We ran transition-state theory on optB88-vdW//r2SCAN+rVV10 on the reaction [C4H9S]* + MoO2Cl2 → Cl* + [C4H9S]MoO2Cl at a full inhibitor layer of butanethiol (bound by BuSH + F* → C4H9S* + HF; 4.2 per nm²) on amorphous HfO2 with 6.7 F per nm² (1.19 nm² cell, gas at 10 Pa) (remark: not checked against measurements; an unconfirmed saddle; one patch of a glass that a learned potential made; the slab has a lower form; with estimated vibrations) and found that its log10 of the net rate per site in s⁻¹, ignoring competing reactions (250 °C) is 0.8, its log10 of the net rate per site in s⁻¹, ignoring competing reactions (400 °C) is 1.9 and its log10 of the net rate per site in s⁻¹, ignoring competing reactions (550 °C) is 2.2.
When the reaction SiMe2(nOct)(NMe2) → C12H28NSi* + H* (by C-H scission, with the H going to the surface's N; SiMe2(nOct)(NMe2) = (dimethylamino)dimethyl(octyl)silane) on pristine (100) surface of TiN (1.78 nm² cell) is calculated with r2SCAN+rVV10 (remark: not checked against measurements), the reaction energy (from the separated reactants to the adsorbed products) is -0.81 eV.
When the reaction Mo(cht)(CO)2* + H2 → Mo(cht)(CO)2(H2) (which leaves the surface) on product state of Mo(cht)(CO)3 → Mo(cht)(CO)2* + CO on amorphous Ta2O5 with 4.7 OH per nm² (1.27 nm² cell, gas at 10 Pa) is calculated with transition-state theory on HSE06-D3(BJ)//r2SCAN+rVV10 (remark: not checked against measurements; one patch of a glass that a learned potential made; the slab has a lower form), the Arrhenius activation energy of the reaction from the adsorbed state (250 °C) is 0.82 eV, the log10 of the rate constant of the reaction from the adsorbed state in s⁻¹ (250 °C) is 4.9, the log10 of the reverse rate constant in s⁻¹ (250 °C) is 9.5, the Arrhenius activation energy of desorption of the gaseous product (250 °C) is 1.10 eV, the log10 of the rate constant of desorption of the gaseous product in s⁻¹ (250 °C) is 8.1 and the log10 of the reaction probability per collision (250 °C) is -10.1.
When the reaction Ru(PhEt)* + H2 → Ru(H2)* + PhEt on amorphous MoO3 with 4.1 OH per nm² (a model of molybdenum's native oxide), carrying the product of Ru(PhEt)(Et-chd) → Ru(PhEt)* + Et-chd (1.46 nm² cell, gas at 10 Pa) is calculated with transition-state theory on rev-vdW-DF2//r2SCAN+rVV10 (remark: not checked against measurements; a lower path may exist; a structure isn't fully relaxed; from a constrained structure, not a true saddle; includes a rearrangement of the surface; its electronic state is in doubt; one patch of a glass that a learned potential made; the precursor's own reaction is doubtful; with estimated vibrations), the log10 of the net rate per site in s⁻¹, ignoring competing reactions (150 °C) is -5.9, the log10 of the net rate per site in s⁻¹, ignoring competing reactions (250 °C) is -3.7, the log10 of the net rate per site in s⁻¹, ignoring competing reactions (350 °C) is -2.5 and the log10 of the net rate per site in s⁻¹, ignoring competing reactions (450 °C) is -1.6.